crystal  space group  system  method  remark  electron effective mass m* [m_0]
Zr3HfO8  Amm2  -  PBEsol  -  0.79
GeBi2As2I2  #166  -  vdW-DF-cx  doubtful: the gap is so narrow that the bands may be inverted  0.13
In2SeS  -  2D form  PBE  -  0.21
SrPbTi2O6  I-42m  -  LDA  doubtful  0.61